According to r²SCAN, a FeNi₃(213) slab in I4/mmm has a surface energy of 2.48 J/m2. At the r²SCAN level, a Co₂AlSi₂(112̄0) slab in P3̄m1 (spin-unpolarized) shows a surface energy of 1.82 J/m2. According to r²SCAN, an YNiSb(110) slab in F4̄3m (spin-unpolarized) has a surface energy of 1.36 J/m2. According to r²SCAN, a PtBe(210) slab in P2₁3 has a surface energy of 1.96 J/m2. At the r²SCAN level, a Ti₂VMn₂C₂(112) slab in I4/mmm shows a surface energy of 2.21 J/m2. At the r²SCAN level, a CuMn₂S₃(211) slab in Ibam shows a surface energy of 0.55 J/m2. According to r²SCAN, a Mg₅Cu₂As₄(111) slab in P4̄m2 has a surface energy of 0.60 J/m2. At the r²SCAN level, a Ba₃Mn₂As₂Te₂(001) slab in I4/mmm (remark: may be polar) shows a surface energy of 1.31 J/m2. At the r²SCAN level, the (101) surface of BaNdV2O6 in P4/mmm shows a surface energy of 1.18 J/m2. At the r2SCAN+rVV10 level, a (011̄) slab of siderotil (FeSO₄·5H₂O) shows a surface energy of 0.32 J/m2. At the GGA-PBEsol level, the (0001) surface of MgV2B6 in P63/mmc shows a surface energy of 3.60 J/m2. According to r²SCAN, a Sr₂Ca₂MnTiGe₂O₁₂(11̄0) slab in P1 has a surface energy of 1.27 J/m2. At the r²SCAN level, a Mn₅Si₃C(0001) slab in P6₃/mcm shows a surface energy of 1.88 J/m2. At the r²SCAN level, the (111) surface of BiInO3 in Pbam (remark: perhaps lowered by a distortion) shows a surface energy of 0.96 J/m2. According to r2SCAN+rVV10, a TlGaSe₂(001) slab in Cc has a surface energy of 0.24 J/m2. At the r²SCAN level, an orthorhombic YAlO₃(120) slab shows a surface energy of 1.82 J/m2. At the r²SCAN level, a Na₄Ba₈IBr₃O₂₄(100) slab in Pm3̄m shows a surface energy of 0.85 J/m2. According to r²SCAN, a GaSbSe(010) slab in Pm has a surface energy of 0.61 J/m2. At the r²SCAN level, a Fe₆SiP₂(123̄1) slab in P6̄ shows a surface energy of 1.53 J/m2. According to r²SCAN, a CaIrO₃(301) slab in Pnma has a surface energy of 1.49 J/m2. At the r²SCAN level, the (112) surface of NbMnSi in Pnma shows a surface energy of 2.34 J/m2. At the r2SCAN+rVV10 level, a Be₅P₃(107) slab in I4̄m2 (remark: perhaps lowered by a distortion) shows a surface energy of 0.40 J/m2. According to r²SCAN, a NbV₅Hg₂(100) slab in P4̄m2 has a surface energy of 2.02 J/m2. At the r²SCAN level, the (10-11) surface of ZrOsSi in P-62m shows a surface energy of 2.51 J/m2. According to r²SCAN, the (102) surface of Li2Fe2Ru2O9 in Pbcn (remark: perhaps lowered by a distortion) has a surface energy of 1.30 J/m2. According to r²SCAN, a Ba₃Sn₄Ge₂(031) slab in Pnma has a surface energy of 0.45 J/m2. At the r²SCAN level, a Co₁₅Ni₂Pd(0001) slab in P6̄2m shows a surface energy of 1.92 J/m2. According to r2SCAN+rVV10, the (0001) surface of Tb2OI2 in R-3m has a surface energy of 0.15 J/m2. At the r2SCAN+rVV10 level, a LiHgIn₃Bi₄(211) slab in P4̄3m shows a surface energy of 0.47 J/m2. According to r²SCAN, the (109) surface of Co3NiPt5 in I4mm has a surface energy of 1.78 J/m2. At the r²SCAN level, a Cs₂SbCl₆(112) slab in I4₁/amd shows a surface energy of 0.09 J/m2. At the r2SCAN+rVV10 level, a GeTe(101̄7) slab in R3m (remark: may be polar) shows a surface energy of 0.33 J/m2.